Computed values

Task: estimate the r2SCAN-D4//PBE0-D3(BJ) result for the gas-phase reaction TiCl3(NEtMe) → TiCl3(NHMe) + C2H4 (remark: not checked against measurements).
Answer: activation enthalpy at 298 K (one step) 275.8 kJ/mol

Task: estimate the scalar-relativistic LDA result for a neutral Ne atom interacting with a neutral P atom in vacuum (lowest electronic state found, relative to the separated-atom limit) (remark: not checked against measurements).
Answer: interaction energy (0.35 Å apart) 991.2 eV, interaction energy (0.4 Å apart) 713.9 eV, interaction energy (0.45 Å apart) 535.3 eV, interaction energy (0.5 Å apart) 416.1 eV, interaction energy (0.6 Å apart) 257.3 eV and interaction energy (0.7 Å apart) 147.5 eV

Q: What does r2SCAN on r2SCAN+rVV10 geometries give for the reaction Si-N + HCl → Si-Cl + H-N of one molecule with one Si-N bond in amorphous Si40O40N18C10H14 cell representing SiOCN with 11 at.% H (N bound to 3 Si is displaced from Si with 2 O and 2 N ligands, at a single representative 1.81 Å bond forming Si–N–Si angles of 106° and 127°) (remark: barely checked against measurements; the glass is a bond-switching model; probably about 0.2 eV too low, to judge by coupled cluster on molecules)?
A: The transition-state energy (relative to the free gas and the empty glass) is 1.73 eV and the activation barrier (from the molecule's lowest state beside the bond) is 1.50 eV.

Q: What does r2SCAN give for an In atom (bonded to 5 O; to 6 O without the defect; 3.18 Å from the defect) at interstitial H (charge +1; as a hydroxyl; nearest metals Ga at 2.5 Å, In at 2.7 Å, Ga at 2.9 Å, Ga at 3.2 Å and In at 3.2 Å) in amorphous oxide of In and Ga in the atomic ratio 3:1 (remark: not checked against measurements; a learned potential made the glass; without the cell's charged background, about 0.2 eV higher per unit of positive charge; with the core hole its sign may differ)?
A: The initial-state In 1s binding-energy shift (relative to its element's mean in the defect-free film) is 0.17 eV and the initial-state In 1s binding-energy shift (relative to the same atom without the defect) is 0.49 eV.

Task: estimate the RPBE//rev-vdW-DF2 result for the reaction Al(CH3)3Cl* + TiCpCl2* → Ti(CH3)CpCl2* + Al(CH3)2Cl* on Al-terminated Al3Ti(110) (remark: this method puts whole depositions too far uphill; an adsorbate has partly split).
Answer: reaction energy (each species adsorbed separately) 0.90 eV

Q: What does LAK give for an O vacancy in a stack of amorphous Al2O3 between TiN(001) electrodes (3.8 Å from the electrode's outer plane at interface 1, in the amorphous Al2O3, at a site bonded to 3 Al, 8.6×10¹³ per cm²) (remark: one site in one model; includes a wider rearrangement of the stack; not checked against measurements)?
A: The formation energy at the electrode's Fermi level (against O2 molecules) is 6.14 eV, the scavenging energy to move this site's O into the electrode (negative if favourable) (on an inner site of the electrode's N, which is pushed towards the interface or into it) is 6.72 eV, the scavenging energy to move this site's O into the electrode (negative if favourable) (in a vacancy of N that the electrode already has) is 1.65 eV and the energy to move this site's O to the nearer interface (negative if favourable) is 0.98 eV.

Q: What does r2SCAN+rVV10 give for the reaction Si-Si + NH3 → Si-NH2 + H-Si of one molecule with one Si-Si bond in hydrogenated amorphous silicon carbide (SiC:H) with 42% H (modelled as Si40C44H60) (at one 2.21 Å bond picked as typical, with the attacked Si bonded to 1 H, 2 C and 1 Si, and the leaving Si to 3 C and 1 Si at angles of 88°, 100° and 115° to the bond, with the molecule beside it, before it reacts) (remark: the glass is a bond-switching model)?
A: The distance from the attacked Si to the leaving Si is 2.21 Å, the distance from the attacked Si to the molecule's N is 4.12 Å, the distance from the molecule's N to the transferred H is 1.02 Å and the distance from the leaving Si to the transferred H is 4.34 Å.

Task: estimate the HSE06 result for cubic LuCu5 (r2SCAN-relaxed structure).
Answer: product ρλ of resistivity and mean free path (constant mean free path) 12.1 ×10⁻¹⁶ Ω m²

Task: estimate the r2SCAN+rVV10 result for a surface Cu atom (bonded to 9 Cu, and to N of the adsorbate; 0.2 Å above the adsorbate-free surface's top heavy atom) beside intact adsorbed MeNH2 on pristine copper (111) substrate (areal coverage of 1.14 per square nanometer).
Answer: shortest bond length Cu-Cu 2.55 Å, longest bond length Cu-Cu 2.60 Å and bond length Cu-N (to the adsorbate) 2.08 Å

Q: What does PBEsol ΔSCF on r2SCAN+rVV10 geometries give for a surface Ru atom (bonded to H and 9 Ru; level with the adsorbate-free surface's top heavy atom; one of 2 alike) beside reacted PhSH (split into C6H5S (on Ru) and H (on Ru)) on pristine ruthenium (0001) substrate (areal coverage of 0.99 per square nanometer) (remark: its lab check passed, but had no case like this; other products may be lower)?
A: The core-level Ru 3d5/2 binding energy (from the Fermi level, calibrated to one measured line) is 279.61 eV and the core-level Ru 3d5/2 binding-energy shift (relative to the substrate's own line) is -0.38 eV.

Q: What does r2SCAN ΔSCF on r2SCAN+rVV10 geometries give for a surface Hf atom (bonded to 6 O, and to O of the adsorbate; 1.1 Å below the adsorbate-free surface's top heavy atom) beside intact adsorbed MeOH on bare m-HfO2(001) surface (areal coverage of 0.95 per square nanometer) (remark: its lab check passed, but had no case like this; the surface is metastable, as it has a lower form; at best metastable, as a reacted form is lower; less sure for a transition metal in a compound)?
A: The core-level Hf 4f7/2 binding-energy shift (relative to the substrate's own line) is 0.12 eV, the initial-state part of the Hf 4f7/2 shift (relative to the substrate's own line) is -0.02 eV and the final-state (screening) part of the Hf 4f7/2 shift (relative to the substrate's own line) is 0.14 eV.

Q: What does harmonic transition-state theory on r2SCAN+rVV10//rev-vdW-DF2 give for CHCHCHCCH* → CHCCH* + C2H2* on Si-terminated TaSi2(10-12) (remark: the same calculation in rev-vdW-DF2 missed its lab check on barriers; the surface itself rearranges)?
A: The log10 of the backward rate constant in s⁻¹ (300 °C, per site at unit coverages) is 0.6.

Q: What does r2SCAN give for rhodium in Fm-3m (under [100] uniaxial tensile stress) (remark: run without spin, though a magnetic state lies lower at the highest stress)?
A: The true tensile stress (at 1% tensile strain) is 3.27 GPa, the true tensile stress (at 2.5% tensile strain) is 7.99 GPa, the true tensile stress (at 5% tensile strain) is 15.2 GPa, the true tensile stress (at 7.5% tensile strain) is 21.5 GPa and the true tensile stress (at 10% tensile strain) is 26.7 GPa.

Q: What does a collision-limit estimate on ωB97M-V//PBE0-D3(BJ) give for the gas-phase reaction TiCl(NMe2)3 → Ti(NMe2)3 + Cl (remark: not checked against measurements)?
A: The log10 of an upper bound on the high-pressure rate constant in s⁻¹ (200 °C) is -34.3, the log10 of an upper bound on the high-pressure rate constant in s⁻¹ (300 °C) is -25.4 and the log10 of an upper bound on the high-pressure rate constant in s⁻¹ (400 °C) is -19.1.

Q: What does ωB97M-V//ωB97X-D3(BJ) give for the gas-phase dissociation Zr(SiH3)(OMe)3⁻ → Zr(OMe)3⁻ + SiH3 (remark: not checked against measurements)?
A: The dissociation energy at 0 K is 2.54 eV.

Task: estimate the harmonic transition-state theory on r2SCAN+rVV10//rev-vdW-DF2 result for the reaction Ta((CH3)3CNH)(NH3)* → Ta((CH3)3CNH)(NH2)* + H* on N-terminated ε-TaN(10-11) (remark: the same calculation in rev-vdW-DF2 missed its lab check on barriers; the barrier may be too low, as DFT didn't follow the whole path).
Answer: log10 of the forward rate constant in s⁻¹ (200 °C) 8.4, log10 of the forward rate constant in s⁻¹ (300 °C) 9.1, log10 of the forward rate constant in s⁻¹ (400 °C) 9.6 and log10 of the backward rate constant in s⁻¹ (300 °C, per site at unit coverages) -3.5

Task: estimate the r2SCAN+rVV10 result for wurtzite-type GaN with boron substituted on 4.17% of the cation sites ((0001) film, -2% biaxial strain, one Ga46B2N48 SQS) (remark: not checked against measurements).
Answer: electromechanical coupling kt² 0.6 %

Task: estimate the r2SCAN+rVV10 result for the reaction Al* + 3 F* + 3 C2H6(g) → Al(C2H5)3(g) + 3 HF(g) at the added Al atom (originally bonded to 5 F) on α-AlF3(01-12) with one added AlF3 unit (1.92 nm² cell) (remark: this method missed its lab check on which materials etch).
Answer: overall reaction energy per atom removed 9.78 eV

Task: estimate the r2SCAN+rVV10//rev-vdW-DF2 result for CH3OH* decomposition to CH3O* + H* on the Si termination of C49-TiSi2(021) in the a < c < b cell setting (remark: the same calculation in rev-vdW-DF2 missed its lab check).
Answer: activation barrier from the adsorbed reactant 0.36 eV and energy of the transition state relative to the gas-phase reactant -0.21 eV

Q: What does HSE06 ΔSCF on r2SCAN geometries give for low-density a-InGaZnO4 (ρ = 4.75 g/cm³) (without defects) (remark: such values missed their lab check; a learned potential made the glass)?
A: The change in the mean binding-energy difference O 1s less In 3d (relative to crystalline In2O3, highest of 8 quenched samples) is 0.20 eV, the scatter (1σ) of the change in the mean binding-energy difference O 1s less In 3d (over 8 quenched samples) is 0.07 eV, the change in the mean binding-energy difference O 1s less Zn 2p (relative to crystalline ZnO, mean over 8 quenched samples) is -0.31 eV, the change in the mean binding-energy difference O 1s less Zn 2p (relative to crystalline ZnO, lowest of 8 quenched samples) is -0.46 eV, the change in the mean binding-energy difference O 1s less Zn 2p (relative to crystalline ZnO, highest of 8 quenched samples) is -0.19 eV and the scatter (1σ) of the change in the mean binding-energy difference O 1s less Zn 2p (over 8 quenched samples) is 0.1 eV.

Task: estimate the transition-state theory on optB88-vdW//r2SCAN+rVV10 result for pivalic acid adsorbed on amorphous SiO2 surface with an OH density of 4.1 nm⁻² (1.45 nm² supercell, gas pressure 10 Pa) (remark: not checked against measurements; one patch of a glass that a learned potential made; the slab has a lower form).
Answer: log10 of the equilibrium fractional coverage by the intact molecule, ignoring reactions (250 °C) -1.1

Q: What does PBEsol on r2SCAN+rVV10 geometries give for tetragonal-phase (P4mm) KNbO3(001) with SrO-terminated SrRuO3(001) top and bottom contacts shorted together (17 cation layers, NbO2-terminated, cubic perovskite SrRuO3 strained to match the film, abrupt interfaces, single domain) (remark: the same calculation in r2SCAN+rVV10 missed its lab check; carriers spilled into the film in r2SCAN+rVV10, so barriers and fields reflect a pinned band edge, not the interface; includes any change in the interface's bonding)?
A: The change in the electron barrier on polarization switching (pointing away from the electrode minus toward it) is 0.53 eV.

Q: What does r2SCAN+rVV10 on rescaled rev-vdW-DF2 geometries give for Cl in place of one Si atom in the top plane of the Si-terminated tetragonal WSi2(112) surface (Cl relaxes off the site) (remark: the same calculation in rev-vdW-DF2 missed its lab check on pure metals; metastable, as the impurity lies lower away from the site)?
A: The substitution energy (Cl taken from gaseous HCl minus ½ H2, Si returned to solid Si) is -0.43 eV and the segregation energy (from the like site 4.4 Å deep, negative if this site is favored) is -4.71 eV.

Task: estimate the PBEsol (partly with r2SCAN force constants) + T-matrix and Boltzmann transport result for Si_{i} in zinc blende boron phosphide (electrically neutral, 1x10^20 defects/cc) (remark: the same calculation in r2SCAN missed its lab check; from a small supercell, whose images affect the defect strongly).
Answer: lattice thermal conductivity at 300 K (with only the defect's force-constant change, as if it had no mass) 194 W/(m K)

Task: estimate the r2SCAN ΔSCF on r2SCAN+rVV10 geometries result for an F atom (bonded to Al and Ru of the surface) of reacted SF4 (split into FS (on Ru), F (on Al) and 2 × F (on Al and Ru)) on clean RuAl(110) (areal coverage of 1.00 per square nanometer) (remark: its lab check passed, but had no case like this; other products may be lower).
Answer: core-level F 1s binding energy (from the Fermi level, calibrated to one measured line) 684.16 eV

Task: estimate the harmonic transition-state theory on optB88-vdW//rev-vdW-DF2 result for the reaction Sc(acac)* → Sc* + acac* on Sc/Si-terminated ScSi(010) (axes c < a < b) (acac: acetylacetonate) (remark: the same calculation in rev-vdW-DF2 missed its lab check on barriers; the program warned about an electronic state).
Answer: log10 of the forward rate constant in s⁻¹ (200 °C) -12.0, log10 of the forward rate constant in s⁻¹ (300 °C) -7.4, log10 of the forward rate constant in s⁻¹ (400 °C) -4.3 and log10 of the backward rate constant in s⁻¹ (300 °C, per site at unit coverages) 11.3

Q: What does harmonic transition-state theory on rev-vdW-DF2 give for SiI3OH* → SiI3* + OH* on Si-terminated Mo3Si(110) (remark: this method missed its lab check on barriers; DFT didn't follow the whole path)?
A: The log10 of the forward rate constant in s⁻¹ (200 °C) is 0.8, the log10 of the forward rate constant in s⁻¹ (300 °C) is 2.9, the log10 of the forward rate constant in s⁻¹ (400 °C) is 4.4, the log10 of the backward rate constant in s⁻¹ (300 °C, per site at unit coverages) is 2.3 and the log10 of the reaction probability per collision from the gas (300 °C) is 0.0.

Task: estimate the ωB97M-V//ωB97X-D3(BJ) result for gaseous InEt(hmds) (name: (bis(trimethylsilyl)amido)(ethyl)indium).
Answer: In 5p share of the orbital emptied by vertical ionization 31 %, In 5s share of the orbital emptied by vertical ionization 26 %, C 2p share of the orbital emptied by vertical ionization 20 %, N 2p share of the orbital emptied by vertical ionization 11 %, share of the orbital emptied by vertical ionization that lies outside the free atoms' occupied shells 5 % and root-mean-square radius of the orbital emptied by vertical ionization 2.2 Å

Q: What does PBE0-D3(BJ) give for the gas-phase reaction Ni(tmeda)Cl2 → Ni(CH3N(CH2)CH2CH2N(CH3)CH3)Cl + HCl (tmeda: tetramethylethylenediamine) (remark: not checked against measurements; a ground state's spin is unsure)?
A: The reaction enthalpy at 298 K is 238.4 kJ/mol and the reaction entropy at 298 K and 1 bar is 152 J/(mol K).

Q: What does ωB97M-V//ωB97X-D3(BJ) give for the gas-phase dissociative electron attachment e⁻ + RhO → Rh + O⁻ (remark: not checked against measurements; a ground state's spin is unsure; an atom's spin-orbit lowering may be too small)?
A: The thermochemical threshold energy at 0 K is 2.58 eV.

Q: What does scalar-relativistic r2SCAN give for a neutral Co atom interacting with a neutral Sb atom in vacuum (lowest-energy electronic state found)?
A: The energy of the next electron configuration found above the lowest (2 Å apart) is 0.08 eV and the energy of the next electron configuration found above the lowest (2.2 Å apart) is 0.04 eV.

Q: What does LAK give for N on O's site in a stack of amorphous SiO2 between Ru(0001) electrodes with 1.1 more O per nm² (1.2 Å from the electrode's outer plane at interface 1, at a site bonded to 1 Ru + 1 Si, 10.5×10¹³ per cm²) (remark: one site in one model; the defect moves or rebonds away from this site)?
A: The number of Bader electrons that the electrode gains from the defect is -0.21 and the Bader charge of the N atom is -1.57 e.